Simulation summary

| Compound | Symmetry | Case | Method | Remark | Result |
|---|---|---|---|---|---|
| CoBaAsO6 | No. 149 | - | r²SCAN | - | formation energy -1.67 eV/atom |
| CuRh2Ti | No. 123 | - | HSE06 | - | volume 13.4 Å³/atom |
| Ga3In2P3Sb2 | No. 160 | - | MACE-MPA-0 (machine-learned potential) | - | elastic constant C44 19.82 GPa; Poisson's ratio (Hill average) 0.317; Vickers hardness (empirical estimate) 3.414 GPa; longitudinal speed of sound in a polycrystal 4.173 km/s; transverse speed of sound in a polycrystal 2.160 km/s; elastic Debye temperature 241.3 K |
| Ir3YB2 | No. 191 | - | PET-OMat-S (machine-learned potential) | without LO-TO splitting | highest zone-center phonon frequency 634 cm-1 |
| Mo3WO12 | Cm | - | r²SCAN | - | lowest optical phonon at the zone centre (negative if imaginary) -60.43 cm⁻¹; mean electronic relative permittivity 5.132; long-wavelength refractive index (mean over directions) 2.265 |
| SiGe7 | No. 156 | - | PET-MAD-S 1.6 (machine-learned potential) | - | volume 22.6 Å³/atom |
| NiPt7 | No. 225 | - | N12 | - | formation energy -0.03 eV/atom |
| CuW | No. 123 | - | r2SCAN+rVV10 | - | volume 13.6 Å³/atom |
| pyrochlore Lu2V2O7 | Fd-3m | at 6 GPa | MACE-MPA-0 (machine-learned potential) | - | volume 11.0 Å³/atom |
| Al6HfY | No. 187 | - | PBEsol | - | volume 17.8 Å³/atom |
| Li2NaCsTe2 | No. 99 | - | r²SCAN | - | formation energy -1.20 eV/atom |
| BaLuO2Cl | P4mm | - | r²SCAN | - | volume 22.3 Å³/atom |